DFT results

| compound | space group | system | experimental value | theory | remark | result |
|---|---|---|---|---|---|---|
| Al₂Pt₃Si₄ | P3̄m1 | - | - | r2SCAN | - | elastic shear modulus 36 GPa; elastic modulus (E) 102 GPa |
| Co₁₆Si₇BP₈ | P1 | - | - | r2SCAN | - | bulk modulus B_0 214 GPa |
| TlGe₃TaO₉ | P6̄c2 | - | - | HSE06 | - | computed band gap 5.34 eV |
| TaHf₂Si₂ | P4/mbm | - | - | r2SCAN | - | cell volume per atom 17.1 Å³ per atom |
| Zr₂Sc₂GeS₈ | C2/m | - | - | r2SCAN | - | cell volume per atom 23.0 Å³ per atom |
| Ti₂O₂(SO₄)(OH)₂·2H₂O | C2/c | - | - | HSE06 | - | computed smallest valence-to-conduction band separation at the same k-point 5.14 eV |
| Ga₂Ni₅C | Cmm2 | - | - | r2SCAN | - | heat of formation -0.16 eV/atom |
| Ga₂Zr₃Ge₃Te(001) surface | Pmmn | - | - | r2SCAN | - | surface energy γ 0.17 J/m2 |
| InLa₃O₆ | P2₁/c | - | - | r2SCAN | without LO-TO splitting | ω_max(Γ) 584 cm^-1 |
| Hf₃Sc₆Y₂S₉ | Cm | - | - | r2SCAN | - | net spin moment 0.00 μB per atom |
| Sc₅Si₄N₅ | P4/mmm | - | - | r2SCAN | - | bulk modulus B_0 163 GPa |
| ScMg₂CuTe₄(100) surface | I4̄ | - | - | r2SCAN+rVV10 | - | surface energy γ 0.84 J/m2 |
| InGa2Hf3Se9 | P-31m | element: Se | - | r2SCAN+rVV10 | - | Se vacancy formation energy E_vac at the surface 4.06 eV |
| Sr₆Si₂O₉Te(331) surface | Fm3̄m | - | - | r2SCAN | perhaps lowered by a distortion | surface energy γ 0.96 J/m2 |
| YAl2Si2 | P-3m1 | (01-11) surface | - | the study of adsorption in HSE06 (starting from r2SCAN's structures) | - | E_ads(H) from HSE06 -0.56 eV |
| Ni₆NbSi | Pm3̄m | - | - | r2SCAN | - | net spin moment 0.00 μB per atom |
| Ag₂BaSiSe₄ | I222 | interstitial H (Hᵢ) | - | the study of a defect (r2SCAN+rVV10, against HSE06's band edges) | - | formation energy of the defect with the Fermi level at mid-gap, under growth conditions that favour it 1.31 eV |
| Ni₂PbNaTe₂ | P6₃/mmc | - | - | r2SCAN | - | elastic shear modulus 25 GPa; elastic modulus (E) 64 GPa |
| CuPt | P6₃/mmc | - | CuPt (hongshiite, R-3m): density = 15.75 g/cm³ | revTPSS | - | ρ_calc 16.05 g/cm3; electronic DOS g(E_F) 0.41 per eV per atom |
| PbLa3W6O24 | P1 | - | - | HSE06 | - | computed band gap 2.30 eV |
| TaHfAlN₄(101) surface | P2₁/c | - | - | r2SCAN | - | surface energy γ 2.03 J/m2 |
| Ni3Be2 | P4/mmm | - | - | PBEsol | - | bulk modulus B_0 206 GPa |
| KLa3S2F6 | P4mm | (112) surface | - | r2SCAN | - | surface energy γ 0.60 J/m2 |
| CsSe3S3 | P-1 | - | - | r2SCAN+rVV10 | - | elastic shear modulus 5 GPa; elastic modulus (E) 13 GPa |
| SnMn₃YB | P6/mmm | double counting: fixed, kelvin: 600 | - | r2SCAN+DMFT at 600 K with a fixed double counting, paramagnetic | - | gap in the paramagnetic DMFT spectral function 0.0 eV |
| TiMo7N12 | Cm | (134) surface | - | PBEsol | - | surface energy γ 1.99 J/m2 |
| MgCo10Zn4Si5 | P4/m | - | - | r2SCAN | - | heat of formation -0.26 eV/atom |
| ZrGeSb | P4/nmm | - | - | r2SCAN | - | cell volume per atom 21.2 Å³ per atom |
| neodymium iridate | Imm2 | NSP calculation | - | r2SCAN | - | heat of formation -2.15 eV/atom |
| Sc₂CoO₄ | Fd3̄m | - | - | r2SCAN+U+rVV10 | - | bulk modulus B_0 168 GPa |
| Fe₃Ge₄As₃ | Im3̄m | - | - | r2SCAN | - | computed band gap 0.30 eV |
| Be2V2O7 | P-1 | - | - | r2SCAN+rVV10 | - | ρ_calc 3.79 g/cm3; energy relative to competing phases 76 meV/atom; atomization energy per atom 6.04 eV/atom |